Calculations on Be12Hf (I4/mmm, tetragonal) with PET-OMat-S (machine-learned potential) yield a frequency of the lowest Γ-point optical mode (negative values denote imaginary frequencies) of 230.4 cm^-1.